Nb4NiAs (P4/mcc), (101) facet, 3.9 Å film / HSE06 / workfunction: 4.03 eV
Sc2HfIr9 (P4/mmm), neutral Ir-on-Sc antisite, 24-atom cell / r²SCAN / density of states N(E) averaged over approximately E_F ± 0.4 eV: 0.715 states/eV per atom
InGa6AsSb6 (P1) / SOGGA / calculated HOMO-LUMO gap: 0.000 eV
La2Ni3Pd4 (Fmmm) / r²SCAN / unit-cell parameter a: 5.078 angstrom / lattice parameter b: 9.032 angstrom / unit-cell parameter c: 13.37 angstrom / crystal density: 9.526 g/cm³ / average nearest-neighbour interatomic distance: 2.683 angstrom / average distance d_avg from Pd to the 11 nearest atoms: 2.881 angstrom
TiNbSi (P-62m) / mBEEF (remark: doubtful: it includes the strain energy of another functional's geometry) / ΔH_f: -0.65 eV/atom
beta-NaN3, (10-10) facet, 7.4 Å film / HSE06 / average nearest-neighbour interatomic distance: 1.456 angstrom / film thickness (nucleus to nucleus): 6.681 angstrom / minimum atomic pair distance r_min: 1.144 angstrom
YPdCd (P-62m) / optPBE-vdW / calculated band gap E_g: 0.00 eV
KTl2AgH4 (Imm2) / HSE06 (remark: doubtful: two programs disagree under PBEsol) / refractive index at 589 nm: 2.890
beta-Ta2N, point defect Sc_{Ta}, 1 in 18 / HSE06 / density of states N(E) averaged over approximately E_F ± 0.4 eV: 0.235 states/eV per atom
MgRuNi2C (P4/mmm), Co substituting for Ru, 1 in 6 / r²SCAN (remark: doubtful: the average over energy may be far from the value at the Fermi level itself, and can even change the other way) / density of states N(E) averaged over approximately E_F ± 0.4 eV: 0.417 states/eV per atom
CsRbSb2S4 (C2), (100) facet, 11.8 Å film / PBEsol / calculated E_g (direct): 1.794 eV
NbGa (I41/amd), (101) surface, 10.7 Å film / r²SCAN / surface energy: 2.42 J/m^2
MnFe2PtNi2 (P4mm), (110) facet, 5.6 Å film / r²SCAN (remark: not the ground state) / density of states N(E) averaged over approximately E_F ± 0.2 eV: 0.692 states/eV per atom / highest spin magnetic moment among all atomic sites: 4.165 μB
HfZr2TiS6O2 (C2) / PBEsol (remark: doubtful: the cell and its end members may not have kept one structure) / energy of mixing ΔE_mix (reference states: HfZr2TiO8 and HfZr2TiS8, both in space group C222): 204.7 meV/atom
Hf2ZrNi2Pd2As4 (Fmm2) / HSE06 / ΔH_f: -0.86 eV/atom
ZrNbNiSi2 (C2/m), (100) facet, 8.7 Å film / r²SCAN / surface energy: 2.65 J/m^2
Lu3Te2SeH3 (R32) / r²SCAN / volume: 17.5 Å^3/atom
Ga4AlBAs4Sb2 (Cm) / PBEsol / ΔH_f: -0.14 eV/atom
Ca2Rh4InSb3 (P-4m2), neutral Sb vacancy (5-fold site), 30-atom cell, from the pure elements / PBEsol / ΔE_f: 3.71 eV
Ga6P5As (P31m) / GLLB-SC / orientationally averaged effective hole mass (harmonic average): 0.272 mₑ
sodalite-type Cd4Al6O12Te / r²SCAN / unit-cell parameter a: 8.977 angstrom
Pd6Ag2Ge (P-62m), point defect Ag_{Pd}^{0} (13-fold site), 27-atom cell, from the pure elements / PET-OMat-S (machine-learned potential) / ΔE_f: -0.02 eV
SrCa2Zn9 (C2/m) / SG4 / density of states N(E) averaged over approximately E_F ± 0.4 eV: 0.430 states/eV per atom
MoWPt6Cu4 (I4/mmm) / SevenNet-0 (machine-learned potential) / compression modulus: 230 GPa
InGa4Sb5 (Imm2) / PBEsol / volume: 29.6 Å^3/atom
CaNi4Ga8 (C2/m) / r²SCAN / unit-cell parameter a: 9.925 angstrom / lattice parameter b: 8.503 angstrom / unit-cell parameter c: 5.118 angstrom
Nb6C3N (R3) / r²SCAN / density of states N(E) averaged over approximately E_F ± 0.4 eV: 0.424 states/eV per atom
Ta2IrCo2 (P4/mbm) / r²SCAN / unit-cell parameter a: 6.784 angstrom / unit-cell parameter c: 3.008 angstrom / crystal density: 16.12 g/cm³ / average nearest-neighbour interatomic distance: 2.466 angstrom / average distance d_avg from Ta to the 6 nearest atoms: 2.518 angstrom
GdPt2In (P63/mmc), (10-10) facet, 7.9 Å film / PBEsol+SOC / workfunction: 3.91 eV
CoPt2Al4 (C2/m) / r2SCAN+rVV10 / calculated band gap E_g: 0.00 eV
SrAl3Si (I4mm), point defect Sb_{Si}, 1 in 5 / PBEsol / energy of substitution: 0.26 eV
hexagonal LiMnBO3 / WC (remark: not the ground state) / highest spin magnetic moment among all atomic sites: 4.491 μB